HSE06+D3 gives trigonal Ga<sub>2</sub>In<sub>4</sub>Se<sub>5</sub>S in P3m1 (+1.2% uniaxial deformation along [1-100]) a calculated band gap of 1.2 eV. DD-RSH-CAM gives triclinic C<sub>16</sub>H<sub>16</sub>N<sub>2</sub>S<sub>4</sub> in P-1 (pressure: 4 GPa) a calculated band gap of 3.6 eV. DFT-PBEsol predicts that trigonal Nb<sub>5</sub>Ta<sub>4</sub> in P-3m1 has a lattice constant a of 4.637 Å, a lattice constant c of 8.495 Å, a density of 12.47 g/cm³ and a mean distance to the nearest neighbour of 2.818 Å. DFT-PBEsol gives tetragonal Ni<sub>4</sub>Pt<sub>3</sub>Mn in P4/mmm (biaxially strained by -0.5% in the (001) plane) (remark: not the ground state) an energy relative to the unstrained cell of 0.451 meV/atom and a mean in-plane stress, positive in tension of -1.149 GPa. DFT-HSE06 gives rhombohedral LaCaPTe in R3m a volume of 30 Å³ per atom. r²SCAN+rVV10 predicts that orthorhombic Fe<sub>2</sub>CdO<sub>4</sub> in Imma has an energy of formation of -1.5 eV per atom. Experimentally, Fe2CdO4 (Fd-3m) has a formation enthalpy of -1069.8 kJ/mol. DFT-PBEsol predicts that monoclinic Cd<sub>4</sub>Sn<sub>2</sub>Se<sub>3</sub>Te<sub>3</sub> in Cm has an energy of formation of -0.3 eV per atom. HSE06+D3(BJ) gives monoclinic C<sub>18</sub>H<sub>14</sub>N<sub>2</sub>S<sub>4</sub> in P2<sub>1</sub>/c a calculated band gap of 3.0 eV. SG4 predicts that beta-cristobalite SiO<sub>2</sub> in I-42d (strained +6.75% in shear between [100] and [001]) has a hole mass (harmonic mean over directions) of 1.965 m_e, an energy relative to the unstrained cell of 6.110 meV/atom and a shear stress of 2.216 GPa. MS-PBEl gives monoclinic WOBr<sub>3</sub> in C2/m (remark: doubtful: it includes the strain energy of another functional's geometry) an energy of formation of -0.8 eV per atom. In the lab, WOBr3 (phase not stated) shows a formation enthalpy of -527 kJ/mol (single crystal). DFT-r2SCAN predicts that Mn2NiAl3 in P4/mmm has a density of 5.357 g/cm³, a mean distance to the nearest neighbour of 2.556 Å, a lattice constant a of 2.757 Å, a lattice constant c of 10.17 Å and a mean distance from the Mn site to its 8 nearest neighbours of 2.640 Å. HSE12 predicts that tetragonal ordered InAs<sub>0.875</sub>Sb<sub>0.125</sub> in P-4m2 (biaxially strained by +2.4% in the (001) plane) has a volume of 30 Å³ per atom. DFT-r2SCAN gives Y6C2N in C2/m (+3% biaxial strain in the (010) plane, other dimensions held) a calculated band gap of 0.0 eV. DFT-PBEsol predicts that tetragonal NiCaO<sub>2</sub> in P4/mmm (remark: doubtful: two programs disagree under PBEsol) has a reflectance at 589 nm of 16.15 %, a refractive index at 589 nm of 1.404 and an extinction coefficient at 589 nm of 0.958. DFT-PBEsol gives monoclinic CaSrRb<sub>2</sub>AsP in Pm a hole mass (harmonic mean over directions) of 0.961 m_e. WC predicts that hexagonal Au<sub>2</sub>Lu in P6/mmm has a density of states within about 0.2 eV of the Fermi level of 0.621 states/eV per atom and a mean Fermi velocity of 5.950 10⁵ m/s. DFT-PBEsol predicts that monoclinic Pd<sub>2</sub>Ba<sub>3</sub>P<sub>4</sub> in C2/m has a mean distance from the Pd site to its 3 nearest neighbours of 2.403 Å. OFR2 gives DyFe3B2 in #191 a spin polarisation near the Fermi level of -60.82 % and a largest spin moment on one atom of 4.609 μB. PET-OMAD-S (machine-learned potential) gives trigonal Mo<sub>2</sub>Nb<sub>2</sub>CN<sub>3</sub> in P3m1 a volume of 10 Å³ per atom. rSCAN predicts that tetragonal SnAl<sub>2</sub>BaO<sub>6</sub> in P4/mmm (remark: doubtful: the average over energy may be far from the value at the Fermi level itself, and can even change the other way) has a density of states within about 0.2 eV of the Fermi level of 0.150 states/eV per atom. DFT-r2SCAN gives hexagonal GaMg<sub>7</sub> in P-6m2 a volume of 21 Å³ per atom. DFT-PBEsol predicts that hexagonal HgV<sub>3</sub>N<sub>2</sub> in P6<sub>3</sub>/mmc has a volume of 11 Å³ per atom. DFT-HSE06 gives trigonal VBaNaF<sub>6</sub> in P312 (biaxially strained by -0.5% in the (0001) plane) a volume of 17 Å³ per atom. DFT-r2SCAN gives Co3AgAl4 in P4/mmm a lattice constant a of 2.810 Å, a lattice constant c of 12.67 Å, a density of 6.519 g/cm³, a mean distance to the nearest neighbour of 2.485 Å, a shortest distance from Co to its first shell of neighbours of 2.434 Å and a longest distance from Co to its first shell of neighbours of 2.461 Å.